Computed values

Crystal, Symmetry, Case, Theory, Remark, Result, observed
ClNNa2, No. 187, -, DFT-r2SCAN, -, ρ 2.145 g/cc; average nearest-neighbor distance 2.351 Å; unit-cell edge length a 3.869 Å; c lattice constant 11.40 Å; ⟨d⟩ from the Cl site to its 6 NNs 2.804 Å, -
Ni2CoPd, P4/mmm, -, PET-OMat-S (machine-learned potential), without LO-TO splitting, highest-frequency Γ mode without LO–TO splitting 268 cm-1, -
rocksalt tin(II) sulfide, No. 225, -, r2SCAN+rVV10, -, bulk modulus 62 GPa, SnS (alpha): bulk modulus = 36.6 GPa
Pt4GeSi3, Pm, -, DFT-PBEsol, -, average volume per atom 15.2 Å³ per atom, -
Al3As5Ga3P, No. 156, -, PBE+D3, doubtful: it includes the strain energy of another functional's geometry, enthalpy of formation -0.43 eV per atom, -
ordered In0.75Ga0.25Sb, No. 215, -, DFT (LDA), -, enthalpy of formation -0.11 eV per atom, -
H2O5SZn, No. 2, "-3.6% (100) biaxial strain, out-of-plane dimension fixed", DFT-PBEsol, -, calculated band gap 4.82 eV, -
Co3RhAl4, Im-3m, on the lattice of Ru3RhAl4, DFT-PBE, -, density of states within about 0.2 eV of the Fermi energy 0.504 states/eV per atom; modulus of rigidity (Hill average) 68.19 GPa; Young's modulus (Voigt–Reuss–Hill average) 168.9 GPa; C11 168.6 GPa; C12 77.47 GPa; C44 89.37 GPa, -